Task: estimate the HISS result for a (100) slab of Sn2GeSi (#40) (slab thickness 8.5 Å, H-passivated) (remark: doubtful: this k-mesh is coarse for a metal).
Answer: ionization potential 5.02 eV

Task: estimate the PET-OMat-S (machine-learned potential) result for a Ga-for-Zn substitution (GaZn) in Y2ZnAl (#225) (site fraction 1/8).
Answer: substitution energy -0.39 eV

Q: What does SevenNet-l3i5+D3(BJ) (machine-learned potential) give for Sc2TaNbO8 (#8)?
A: The GH is 48.08 GPa, the Young's modulus E in the Hill approximation is 131.2 GPa, the highest zone-center phonon frequency of the computed cell is 856.6 cm^-1, the polycrystalline Poisson's ratio ν (Hill average) is 0.364, the longitudinal wave velocity of the polycrystalline aggregate is 6.785 km/s and the isotropic aggregate VS is 3.135 km/s.

Q: What does HSE12s give for a (100) slab of alpha-Sr2VO4 (t_film = 7.6 Å)?
A: The ionization potential is 3.39 eV.

Task: estimate the DFT (PBEsol) result for a (001) slab of CrPd5Au6 (#71) (t_film = 11.9 Å) (remark: not the ground state).
Answer: γ_surf 1.52 J/m2

Q: What does r2SCAN meta-GGA give for HfSn3S7Te (P3m1)?
A: The near-Fermi-level density of states (DOS, window half-width ≈ 0.4 eV) is 0.125 states/eV per atom.

Q: What does BEEF-vdW give for a neutral Cu monovacancy (VCu) in Rh4CuZn3 (#139) (32-atom host supercell)?
A: The near-Fermi-level density of states (DOS, window half-width ≈ 0.4 eV) is 1.148 states/eV per atom.

Q: What does r2SCAN+rVV10 give for SrCuCo2F8 (#65)?
A: The enthalpy of formation is -2.59 eV per atom.

Task: estimate the GW (G₀W₀@HSE06) result for In3Bi2SbS6 (#8).
Answer: calculated VBM–CBM gap 1.38 eV

Task: estimate the HSE06 hybrid DFT result for the (100) surface of Ga5NAs4 (Imm2) (3.8 Å film).
Answer: calculated smallest direct gap 2.709 eV

Q: What does BLYP give for a Cd-for-Li substitution (CdLi) in Li2BaMg2Si2 (#166) (site fraction 1/14)?
A: The near-Fermi-level density of states (DOS, window half-width ≈ 0.4 eV) is 0.160 states/eV per atom.

Task: estimate the HISS result for a (001) slab of V2TiO5 (#63) (t_film = 14.6 Å) (remark: doubtful: this k-mesh is coarse for a metal).
Answer: electron affinity (EA) 2.60 eV

Task: estimate the DFT (PBEsol) result for Ir3Si7 (#229).
Answer: calculated widest band gap in the vicinity of the Fermi level 0.374 eV and calculated occupied-unoccupied gap 0.374 eV

Q: What does rev-vdW-DF2 give for a Zr-for-La substitution (ZrLa) in CaLaPd5P2 (#123) (site fraction 1/4)?
A: The near-Fermi-level density of states (DOS, window half-width ≈ 0.4 eV) is 0.304 states/eV per atom.

Q: What does PET-MAD-S 1.6 (machine-learned potential) give for Sr2LaF8 (#71)?
A: The B0 is 82 GPa.

Q: What does r2SCAN meta-GGA give for Zn substituting for Ga (next to 4 Sb) in Ga3Al2As2Sb3 (I-4m2) (1 in 9)?
A: The unit-cell parameter a is 4.197 angstrom, the lattice parameter c is 29.98 angstrom, the mean dopant-site bond length (CN = 4) is 2.597 angstrom and the ΔV/V (per-atom volumes) is -0.311 %.

Task: estimate the PET-OMat-S (machine-learned potential) result for InAl4AsSb3P (Cm).
Answer: GH 30.09 GPa, Young's modulus E in the Hill approximation 75.96 GPa, highest zone-center phonon frequency of the computed cell 391.0 cm^-1, E_mix (ref. InAl4AsSb4 and InAl4AsP4, both Imm2) 27.37 meV atom⁻¹, polycrystalline Poisson's ratio ν (Hill average) 0.262 and empirical-model Hv 4.543 GPa

Task: estimate the SevenNet-l3i5 (machine-learned potential) result for PdAuCu3 (C2/c).
Answer: cell volume per atom 13.8 A^3/atom

Task: estimate the mBEEF result for the (100) surface of NbSe4 (P4/mcc) (17.6 Å film) (remark: doubtful: it includes the strain energy of another functional's geometry).
Answer: γ_surf 0.08 J/m2

Q: What does r2SCAN meta-GGA give for a N-for-C substitution (NC) (site 3 of 5) in W2TiSi2C5 (#160) (site fraction 1/20)?
A: The near-Fermi-level density of states (DOS, window half-width ≈ 0.4 eV) is 0.384 states/eV per atom.

Task: estimate the r2SCAN+D3(BJ) result for a 2D slab of Li2TeCl6 (#162) (2-layer).
Answer: electron affinity (EA) 4.36 eV

Q: What does HSE06 hybrid DFT give for a (110) slab of Ru4CoAl5 (#123) (t_film = 4.2 Å) (remark: doubtful: it includes the strain energy of another functional's geometry)?
A: The γ_surf is 2.35 J/m2.

Q: What does HSE06 hybrid DFT give for a (11-20) slab of calcium ruthenium trioxide (#167) (t_film = 5.5 Å) (remark: doubtful: it includes the strain energy of another functional's geometry)?
A: The γ_surf is 1.28 J/m2.

Q: What does PET-OMat-S (machine-learned potential) give for VSiGe (#151)?
A: The isotropic aggregate VS is 4.309 km/s and the θD^el is 591.4 K.